crystal  symmetry  functional  remark  result  measured
Ag2RuF6  C2/m  r2SCAN  -  conduction-band effective mass 36.00 mₑ  -
Bi<sub>2</sub>Sn<sub>2</sub>S<sub>5</sub>  P-3m1, #164  r2SCAN+rVV10  -  energy separation between the two highest valence bands 0.58 eV  -
C<sub>13</sub>H<sub>16</sub>ClNOS  P-1, #2  r2SCAN+rVV10 shifted to the HSE06 gap  -  principal refractive index at 589 nm (19° from a) 1.73; n at 589 nm along the indicatrix axis 27° from the crystallographic c axis 1.74; refractive index at 589 nm in a direction 40° from the b axis 1.88  -
La<sub>2</sub>RuCu  Fm-3m, #225  r2SCAN  -  calculated VBM–CBM gap 0.00 eV  -
B1 neodymium monosulfide  -  r2SCAN  4f levels left out  calculated VBM–CBM gap 0.00 eV  band gap 0 eV (NaCl type, a metal, no gap)
KMo(BO<sub>3</sub>)<sub>2</sub>  R-3, #148  r2SCAN+U  -  splitting between the top valence band and the next same-spin band 1.37 eV  -
ZrRu<sub>3</sub>B  Pm-3m, #221  r2SCAN  -  Zr 4d electron count per atom (filled states) 2.7; centre of gravity of the occupied Zr 4d states with respect to the Fermi energy -2.27 eV; Ru 4d electron count per atom (filled states) 7.2; centre of gravity of the occupied Ru 4d states with respect to the Fermi energy -2.43 eV; B 2p electron count per atom (filled states) 2.4; centre of gravity of the occupied B 2p states with respect to the Fermi energy -4.21 eV  -
C<sub>15</sub>H<sub>16</sub>N<sub>2</sub>O  Cc, #9  r2SCAN+rVV10  -  energy separation between the two highest valence bands 0.26 eV  -
BaSn<sub>2</sub>S<sub>4</sub>  Pnma, #62  r2SCAN+rVV10  -  calculated minimum direct energy gap 1.64 eV; calculated band gap in the presence of spin-orbit coupling 1.52 eV  -
CrPd<sub>3</sub>  I4/mmm, #139  r2SCAN  -  Im ε<sub>inter</sub> at ħω = 0.5 eV 128; Im ε<sub>inter</sub> at ħω = 0.75 eV 56; Im ε<sub>inter</sub> at ħω = 1 eV 35; Im ε<sub>inter</sub> at ħω = 1.25 eV 26; Im ε<sub>inter</sub> at ħω = 1.5 eV 22; Im ε<sub>inter</sub> at ħω = 2 eV 15  -
Y<sub>3</sub>CuAu<sub>2</sub>Cd<sub>2</sub>In  Amm2, #38  r2SCAN  -  E<sub>form</sub> -0.68 eV/atom  -
CuIn3As2Se2  P-4m2  r2SCAN+rVV10  -  colour parameter L* 64; colour parameter a* 0.00; colour coordinate b* 0.00; colour coordinate C* (CIELAB) 0.00  -
Sr<sub>6</sub>Bi<sub>2</sub>PSe  P2<sub>1</sub>/c, #14  r2SCAN+rVV10  -  total spin magnetization with SOC 0.97 μB per formula unit  -
Ni<sub>8</sub>Ga<sub>2</sub>Al  Immm, #71  r2SCAN  -  minimum Ni–Ga interatomic distance 2.42 Å; minimum Ni–Al interatomic distance 2.47 Å; minimum Ni–Ni interatomic distance 2.47 Å  -
Zr<sub>4</sub>PdGe  P4/mcc, #124  r2SCAN  metallic, and in good metals electrons carry most of the heat  K/μ 2.55; longitudinal sound velocity v<sub>L</sub> 5.10 km s⁻¹; transverse wave speed c<sub>T</sub> 2.59 km s⁻¹; average sound velocity 2.90 km s⁻¹; Debye temp. 317 K; amorphous limit of the lattice thermal conductivity 0.77 W/(m K)  -
HfPd<sub>5</sub>Si  P4/mmm, #123  r2SCAN  -  ρλ figure of merit along the worst transport axis 36.9 ×10⁻¹⁶ Ω m²  -